r2SCAN molecular dynamics run on initially bare amorphous HfO2, then modified (added HF: 10.0 per nm²), recoil ejection of H from the surface, kick along the outward normal to the H atom, which has 1 H-F bond to the surface and lies 2.12 Å below the highest atom, 1.19 nm² cell at 0 K, one trajectory after a recoil of 7.709 eV (remark: a learned potential made the glass) finished: normal component of the H kinetic energy after 1.42 fs = 7.12 eV, normal component of the H kinetic energy after 2.96 fs = 5.26 eV, normal component of the H kinetic energy after 4.82 fs = 2.74 eV, normal component of the H kinetic energy after 7.19 fs = 1.18 eV, normal component of the H kinetic energy after 11.53 fs = 0.42 eV, normal component of the H kinetic energy after 18.55 fs = 0.22 eV
r2SCAN with a full core hole run on low-density a-InGaZnO₄ model with ρ = 4.75 g·cm⁻³, O atom (neighbours Ga at 1.82 Å (which has 4 O), Zn at 1.95 Å (4 O), In at 2.02 Å (6 O), In at 2.61 Å (6 O); 3.82 Å from the defect) at an O vacancy (charge +2; the missing O was bonded to 1 In, 1 Ga and 1 Zn; nearest metals Zn at 2.3 Å, In at 3.3 Å, Ga at 3.3 Å and In at 3.6 Å) (remark: such values missed their lab check; a learned potential made the glass) finished: O K-edge XANES onset shift (same atom, with defect minus without) = 0.23 eV, centre-of-gravity shift of the O K-edge absorption spectrum with respect to the same atom in the defect-free cell = 0.11 eV